PBEsol on r²SCAN geometries predicts that Ti on Al's site in CuAl2 in I4/mcm (rich limits set by the pure elements or spontaneous vacancies, ignoring other compounds) (remark: not checked against measurements) has a solution energy (Cu-rich, Ti from bulk Ti) of -0.45 eV and a solution energy (Al-rich, Ti from bulk Ti) of -0.19 eV.
PBEsol on r²SCAN geometries predicts that a Si interstitial ($\mathrm{Si_{i}}$) in molybdenum mononitride in No. 62 (remark: not checked against measurements; the perfect host can distort, which makes this less sure) has a solution energy (against bulk Si) of 6.23 eV.
r²SCAN on r²SCAN+rVV10 geometries predicts that one HF molecule in amorphous Si$_{36}$O$_{75}$H$_{6}$ cell representing SiO$_{2}$ with one OH per six silicon atoms (lowest-energy solute site in one amorphous cell, centred 2.06 Å from the nearest atom of the solute-free host, minimum solute–host separation r(H–O) = 1.59 Å) (remark: not checked against measurements; the glass is a bond-switching model) has a solution energy (from the free gas, negative if bound) of -0.59 eV.
PBEsol on r²SCAN geometries gives W on Si's site in MoSi2 in I4/mmm (remark: not checked against measurements; may not be converged with the cell's size) a solution energy (against bulk W and bulk Si) of 3.79 eV.
PBEsol on r²SCAN geometries predicts that an extra La atom in amorphous SiO2 (charge +3, Fermi level at mid-gap, mean over cells' lowest sites) (remark: not checked against measurements; a learned potential made the glass) has a solution energy (against bulk La) of 0.14 eV and a solution energy (against a free La atom) of -4.61 eV.
PBEsol on rescaled r²SCAN geometries predicts that the V_Ti–F complex in titanium disilicide in No. 63 (F next to 1 Si, host Si displaced off the lattice sites, including the vacancy's formation, F taken from HF with release of H2, removed Ti referred to the pure element) (remark: not checked against measurements) has a solution energy (without zero-point energy) of 4.33 eV and a solution energy (with zero-point energy from r2SCAN) of 4.28 eV.
r²SCAN+rVV10 on r²SCAN geometries predicts that an excess Cu atom in non-crystalline Al$_{3}$O$_{3}$N (total charge -1, E$_{F}$ halfway between the band edges, sample mean over cells with the metal at each cell's lowest-energy site) (remark: not checked against measurements; a learned potential made the glass) has a solution energy (against bulk Cu) of 3.47 eV and a solution energy (against a free Cu atom) of -0.67 eV.
r²SCAN predicts that an excess Ir atom in non-crystalline Mo$_{2}$C (relaxed from the largest voids, site-averaged) (remark: not checked against measurements; a learned potential made the glass) has a solution energy (against bulk Ir) of 0.82 eV.